Simulation summary

According to RPBE, diffusion of the pair of substitutional S and a vacancy on Ru sites along the Σ5 (210)[001] symmetric tilt grain boundary in CsCl-type RuAl (remark: not checked against measurements; the defect's lowest form includes an antisite, and might come apart) has an E_seg relative to the same defect in bulk RuAl (negative = bound) of -1.88 eV.